{"formula": "cubic Au3Cu", "sg": "Pm-3m, No. 221", "case": "substitutional Cd on the Au site (Cd_Au), 1 in 24", "xc": "TM", "remark": "doubtful: it includes the strain energy of another functional's geometry", "substitution energy [eV]": -0.27}
{"formula": "alpha′-Ag3In", "sg": "Pm-3m, No. 221", "case": "substitutional Pd on the In site (Pd_In), 1 in 8", "xc": "SG4", "remark": "doubtful", "substitution energy [eV]": -0.07}
{"formula": "monoclinic ZnSnAsSb", "sg": "Cc, No. 9", "case": "substitutional In on the Sn site (In_Sn), 1 in 8", "xc": "PET-OMAD-S+D3(BJ) (machine-learned potential)", "substitution energy [eV]": 0.13}
{"formula": "rhombohedral ZrCo3B2", "sg": "R-3m, No. 166", "case": "substitutional Ta on the Zr site (Ta_Zr) (site 1 of 2), 1 in 6", "xc": "r2SCAN meta-GGA", "substitution energy [eV]": 0.51}
{"formula": "zinc-blende SiGe", "sg": "F-43m, No. 216", "case": "substitutional Se on the Ge site (Se_Ge), 1 in 27", "xc": "r2SCAN meta-GGA", "remark": "doubtful", "substitution energy [eV]": 1.51}
{"formula": "Sr3Al2Ge4", "sg": "C2/m", "case": "Zn substituting for Al, 1 in 6", "xc": "WC", "remark": "doubtful: it includes the strain energy of another functional's geometry", "substitution energy [eV]": 0.22}
{"formula": "monoclinic Zr2Ti3Si4", "sg": "P21/c, No. 14", "case": "substitutional Ge on the Si site (Ge_Si) (next to 1 Si, 5 Ti and 3 Zr), 1 in 16", "xc": "vdW-DF-C09", "remark": "doubtful: it includes the strain energy of another functional's geometry", "substitution energy [eV]": 0.27}
{"formula": "trigonal GaGeSb", "sg": "P-3m1, No. 164", "case": "substitutional Si on the Ge site (Si_Ge), 1 in 8", "xc": "DFT (PBEsol)", "substitution energy [eV]": 0.18}
{"formula": "tetragonal PdSi3P4", "sg": "I-42m, No. 121", "case": "substitutional Ge on the Si site (Ge_Si) (site 2 of 2), 1 in 12", "xc": "HSE06 hybrid DFT", "remark": "doubtful: it includes the strain energy of another functional's geometry", "substitution energy [eV]": 0.36}
{"formula": "monoclinic SbTeSe", "sg": "C2/m, No. 12", "case": "substitutional C on the Sb site (C_Sb), 1 in 12", "xc": "DFT-LDA", "remark": "doubtful: it includes the strain energy of another functional's geometry", "substitution energy [eV]": 4.03}
{"formula": "tetragonal AgCuHgGeTe4", "sg": "I-4, No. 82", "case": "substitutional Ga on the Hg site (Ga_Hg), 1 in 5", "xc": "r2SCAN+D3(BJ)-ATM+SOC", "remark": "doubtful: it includes the strain energy of another functional's geometry", "substitution energy [eV]": -0.02}
{"formula": "monoclinic Sn3Ge4S3Se4", "sg": "Cm, No. 8", "case": "substitutional Li on the Ge site (Li_Ge) (site 2 of 4), 1 in 12", "xc": "DFT (PBEsol)", "substitution energy [eV]": -1.59}
{"formula": "monoclinic Mg2Zr3O8", "sg": "C2/m, No. 12", "case": "substitutional Sb on the Zr site (Sb_Zr) (site 2 of 2), 1 in 6", "xc": "vdW-DF2", "remark": "doubtful: it includes the strain energy of another functional's geometry", "substitution energy [eV]": 7.72}
{"formula": "NiAs-type titanium monosulfide", "case": "substitutional Cr on the Ti site (Cr_Ti), 1 in 18", "xc": "r2SCAN meta-GGA", "remark": "doubtful: the cells may be in different spin or electronic states, so their differences needn't come from the stated change", "substitution energy [eV]": 1.59}
{"formula": "HfCuSn", "sg": "I4/mmm", "case": "Bi substituting for Sn, 1 in 10", "xc": "DFT (PBEsol)", "substitution energy [eV]": 0.77}
{"formula": "cubic plutonium monoselenide", "sg": "Fm-3m, No. 225", "case": "substitutional Hf on the Pu site (Hf_Pu), 1 in 16", "xc": "PET-OMat-S (machine-learned potential)", "substitution energy [eV]": 1.79}